Simulation summary

With r²SCAN + spin-orbit coupling, we obtain for negative charge carriers (e⁻) in BaNb2O11P2 (R-3c, rhombohedral) a peak relaxation-time-normalized power factor at 300 K of 26 ×10¹⁰ W/(m K² s), a peak relaxation-time-normalized power factor at 600 K of 35 ×10¹⁰ W/(m K² s) and a peak relaxation-time-normalized power factor at 900 K of 40 ×10¹⁰ W/(m K² s).

With r²SCAN+rVV10, we obtain for the 197Au Mössbauer spectrum of AuY8Ge3Te4 (R-3m, rhombohedral) a quadrupole splitting ΔEQ of Au of -1.21 mm/s, a gold electric field gradient (Vzz) of -11.4 ×10²¹ V/m² and an Au quadrupolar asymmetry parameter ηQ of 0.00.

With r²SCAN+rVV10, we obtain for the NdGa2(0001)/BP(111)B interface a shortest film–substrate distance of 2.19 Å and an interface dipole Δ of -1.35 eV.

Calculations on FeVAsO6 (P42nm) with r²SCAN + spin-orbit coupling yield a magnetocrystalline anisotropy K of 0.15 MJ/m³ and a magneto-crystalline anisotropy energy E_MCA of 0.040 meV per magnetic atom.

Calculations on In8SnBi2 intermetallic (Immm, orthorhombic) with r²SCAN yield a convex hull distance ΔE_hull of 82 meV per atom.

With r²SCAN, we obtain for Al2Pt2Co2MnTi (P-4m2, tetragonal) a platinum electric field gradient (Vzz) of 5.21 ×10²¹ V/m² and a Pt quadrupolar asymmetry parameter ηQ of 0.15.

With r²SCAN, we obtain for iridium indium germanide (IrInGe) (Pnma, orthorhombic) an iridium electric field gradient (Vzz) of -14.0 ×10²¹ V/m², an Ir quadrupolar asymmetry parameter ηQ of 0.50, an Ir NQCC (absolute value) of 276 MHz and a frequency of the uppermost Ir NQR line of 144 MHz.

With r²SCAN+rVV10 with HSE06 band edges, we obtain for SrTl(110) on a Ca3BiN(110) substrate (remark: this method failed a lab check: a barrier's change between two metals on one substrate) a p-type Schottky barrier height of -0.08 eV.

With r²SCAN, we obtain for ytterbium platinum boride (YbPt2B) (P6_222, hexagonal) a platinum electric field gradient (Vzz) of 23.1 ×10²¹ V/m² and a Pt quadrupolar asymmetry parameter ηQ of 0.30.

Calculations on cesium barium manganese sulfide (CsBaMnS4) (P2_1/m, monoclinic) with r²SCAN + spin-orbit coupling yield a Mn orbital moment for magnetization along [−0.82 0 1] of -0.003 μB.

Calculations on NiPdPt intermetallic (Cmcm, orthorhombic) with r²SCAN yield a Ni quadrupolar asymmetry parameter ηQ of 0.16.

Calculations on lithium cerium sulfide (Li5Ce3S8) (R-3m, rhombohedral) with HSE06 yield a theoretical energy band gap of 1.1 eV.

With r²SCAN + spin-orbit coupling, we obtain for FePt2Cu intermetallic (I4/mmm, tetragonal) a magnetocrystalline anisotropy K of 0.69 MJ/m³, a magneto-crystalline anisotropy energy E_MCA of 0.24 meV per magnetic atom, an anisotropy field Ba of 2.0 T, a magnetic hardness parameter of 1.09 and a theoretical (BH)_max of 147 kJ/m³.

Calculations on NaBeSb (P63/mmc) with HSE06 + spin-orbit coupling yield a relaxation-time-normalized electrical conductivity of the undoped crystal parallel to the a axis at 600 K of 6e-05 ×10¹⁸ per Ω m s.

With r²SCAN, we obtain for HfZr3Co2 (Fmm2) a Weiss temperature of -38 K.

With r²SCAN+rVV10, we obtain for calcium bismuth phosphide (Ca5BiP2) (I4/mcm, tetragonal) a convex hull distance ΔE_hull of 0.0 meV per atom, a cohesive energy Ec of 3.83 eV per atom and a spin-orbit-corrected formation energy per atom of -1.234 eV per atom.